Crystal & Symmetry & Theory & Result \\
\hline
Bi$_{2}$FeScO$_{6}$ & P4/mmm & PBEsol & spin polarization near E$_{F}$ -81.68 % \\
Zr3TaSi4C8 & P1 & SevenNet-l3i5 (machine-learned potential) & formation energy per atom -0.1 eV atom⁻¹ \\
Sc$_{2}$FeAlC & P4/mmm & LDA & average volume per atom 14 Å3/atom \\
Nd$_{2}$FeIrO$_{6}$ & P4/mmm & PBEsol & total magnetic moment per atom 1.0 μ_B/atom \\